First-principles data

crystal; space group; system; theory; theoretical band gap [eV]
rhombohedral Sn3Si2; R-3m; +2% biaxial strain in the (0001) plane; PBEsol; 0.00